Computed values

ZrMgSb2 (#164), (10-10) surface, d_slab = 10.6 Å; PBEsol; electronic DOS in a window of about ±0.2 eV centered on the Fermi energy: 0.378 states/eV per atom
Ni2TiSi3 (#139), (101) surface, d_slab = 7.3 Å; AM05; electronic DOS in a window of about ±0.2 eV centered on the Fermi energy: 0.483 states/eV per atom
Ca5Ag4Zn (P4/mmm), (110) surface, 10.3 Å film; PBEsol; electronic DOS in a window of about ±0.2 eV centered on the Fermi energy: 0.784 states/eV per atom
MgY2Ga2 (P4/mbm), (100) surface, 7.3 Å film; HISS+SOC (remark: doubtful); electronic DOS in a window of about ±0.2 eV centered on the Fermi energy: 0.682 states/eV per atom
Pd5Pt2 (#12), (001) surface, d_slab = 6.1 Å; HSE12s; electronic DOS in a window of about ±0.2 eV centered on the Fermi energy: 0.930 states/eV per atom
Ga2In3PSb4 (#160); mBEEF; electronic DOS in a window of about ±0.2 eV centered on the Fermi energy: 0.071 states/eV per atom
Ga3Ni2Ca2 (#12), (100) surface, d_slab = 4.5 Å; r2SCAN; electronic DOS in a window of about ±0.2 eV centered on the Fermi energy: 0.647 states/eV per atom
Sn2Pd13 (#2), (100) surface, d_slab = 9.0 Å; HSEsol; electronic DOS in a window of about ±0.2 eV centered on the Fermi energy: 0.525 states/eV per atom